{"compound": "Ti2MoPd", "space_group": "P4/mmm", "system": "Hf substituting for Mo, 1 in 8", "method": "MS0", "remark": "doubtful: it includes the strain energy of another functional's geometry", "substitution energy [eV]": 0.77}
{"compound": "Al4NiPt4Ru3", "space_group": "#8", "system": "Cu_Pt (next to 3 Al and 5 Ru), substituted fraction x = 1/12", "method": "r²SCAN", "substitution energy [eV]": 1.31}
{"compound": "BCuPd3Sr", "space_group": "#191", "system": "Fe_Pd, substituted fraction x = 1/18", "method": "PBEsol", "substitution energy [eV]": 1.47}
{"compound": "Ca3MgN", "space_group": "#221", "system": "Pb_Mg, substituted fraction x = 1/8", "method": "r²SCAN", "substitution energy [eV]": -2.16}
{"compound": "YCuIn", "space_group": "P31m", "system": "Au substituting for Cu (next to 3 In and 6 Y), 1 in 9", "method": "r2SCAN+rVV10", "substitution energy [eV]": -1.21}
{"compound": "Ba2LaRuO6", "space_group": "P-1", "system": "Na substituting for Ba, 1 in 6", "method": "PET-OMat-S+D3(BJ) (machine-learned potential)", "remark": "not the ground state", "substitution energy [eV]": 3.45}
{"compound": "Ag2S4SiZn", "space_group": "#7", "system": "O_S (site 2 of 4), substituted fraction x = 1/16", "method": "PBEsol", "substitution energy [eV]": -1.55}
{"compound": "Sr2MgAu4In3", "space_group": "C222", "system": "Li substituting for Au (site 1 of 3), 1 in 12", "method": "vdW-DF-C09", "remark": "doubtful: it includes the strain energy of another functional's geometry", "substitution energy [eV]": 0.10}
{"compound": "chalcopyrite silver indium selenide", "system": "substitutional vanadium on the In site, substituted fraction x = 1/8", "method": "PBEsol", "substitution energy [eV]": 0.58}
{"compound": "Ba2CuPd4Sn3", "space_group": "#115", "system": "Sr_Ba, substituted fraction x = 1/8", "method": "r²SCAN", "substitution energy [eV]": -0.07}
{"compound": "AlN2Y", "space_group": "#115", "system": "Sn_Al, substituted fraction x = 1/8", "method": "r2SCAN+SOC", "remark": "doubtful: it includes the strain energy of another functional's geometry", "substitution energy [eV]": 3.45}
{"compound": "B2 PdAl", "space_group": "Pm-3m", "system": "V substituting for Al, 1 in 16", "method": "r²SCAN", "remark": "doubtful", "substitution energy [eV]": 1.40}
{"compound": "ordered HfS1.75Te0.25", "space_group": "#6", "system": "Sb_Te, substituted fraction x = 1/4", "method": "HSE06+D3(BJ)", "substitution energy [eV]": 1.75}
{"compound": "HgISbTe", "space_group": "#8", "system": "Al_Hg, substituted fraction x = 1/6", "method": "PBEsol", "remark": "doubtful: it relaxed to a cell whose proportions differ from the given one's by over 8%", "substitution energy [eV]": 0.31}
{"compound": "ordered TiMoS3.5Te0.5", "space_group": "#156", "system": "In_Ti (3-fold site), substituted fraction x = 1/8", "method": "LDA", "remark": "doubtful: it includes the strain energy of another functional's geometry", "substitution energy [eV]": 3.28}
{"compound": "O5VY2", "space_group": "#15", "system": "N_O (site 2 of 5), substituted fraction x = 1/20", "method": "HSE06", "substitution energy [eV]": 3.01}
{"compound": "ordered Ta0.5Nb0.5VN2", "space_group": "#187", "system": "O_N (next to 3 Ta and 3 V), substituted fraction x = 1/16", "method": "HSE06", "substitution energy [eV]": -1.20}
{"compound": "HgZr", "space_group": "#123", "system": "Hf_Zr, substituted fraction x = 1/16", "method": "r2SCAN+rVV10", "substitution energy [eV]": 0.31}
{"compound": "SrPdP", "space_group": "P63/mmc", "system": "S substituting for P, 1 in 8", "method": "PBEsol", "remark": "doubtful", "substitution energy [eV]": -0.88}
{"compound": "MgZn3W4O16", "space_group": "P2", "system": "Se substituting for O (site 8 of 8), 1 in 32", "method": "HSE06", "substitution energy [eV]": 4.54}
{"compound": "Sc2C (discandium carbide)", "space_group": "#164", "system": "Pt_Sc, substituted fraction x = 1/18", "method": "PBEsol", "substitution energy [eV]": 0.34}
{"compound": "As5ScY4", "space_group": "#87", "system": "Hf_Sc, substituted fraction x = 1/4", "method": "BEEF-vdW", "remark": "doubtful: it includes the strain energy of another functional's geometry", "substitution energy [eV]": 0.65}
{"compound": "MgSe5Te2Zn6", "space_group": "#160", "system": "Au_Zn (site 2 of 6), substituted fraction x = 1/18", "method": "MS-B86bl", "remark": "doubtful: it includes the strain energy of another functional's geometry", "substitution energy [eV]": 1.19}
{"compound": "A15 SbV3", "system": "Ge_Sb, substituted fraction x = 1/8", "method": "r²SCAN", "substitution energy [eV]": -0.37}
{"compound": "TiSi3O8", "space_group": "P3", "system": "N substituting for O (site 3 of 4), 1 in 24", "method": "MACE-MPA-0 (machine-learned potential)", "substitution energy [eV]": 5.05}
{"compound": "Al3As2Sb", "space_group": "Pmn21", "system": "Si substituting for Al (next to 4 As), 1 in 12", "method": "r2SCAN+D3(BJ)", "remark": "doubtful", "substitution energy [eV]": 2.12}
{"compound": "RuSiU", "space_group": "#62", "system": "Y_U, substituted fraction x = 1/8", "method": "PBEsol", "remark": "doubtful: the cells may be in different spin or electronic states, so their differences needn't come from the stated change", "substitution energy [eV]": -0.72}
{"compound": "AgAuBaMg2", "space_group": "#107", "system": "Sr_Ba, substituted fraction x = 1/5", "method": "PET-MAD-S 1.6 (machine-learned potential)", "substitution energy [eV]": 0.01}
{"compound": "CrMnSi2Y", "space_group": "#119", "system": "Cu_Mn, substituted fraction x = 1/5", "method": "MS1", "remark": "doubtful: it includes the strain energy of another functional's geometry", "substitution energy [eV]": 0.40}
{"compound": "orthorhombic Ba2SiO4", "space_group": "Pnma", "system": "Na substituting for Ba (20-fold site), 1 in 8", "method": "MACE-MPA-0 (machine-learned potential)", "substitution energy [eV]": 3.53}
{"compound": "orthorhombic lanthanum tantalate", "system": "Co_Ta, substituted fraction x = 1/4", "method": "HSE06", "substitution energy [eV]": 9.89}
{"compound": "AlHPRb", "space_group": "#186", "system": "Sn_P, substituted fraction x = 1/18", "method": "PBEsol", "substitution energy [eV]": 2.45}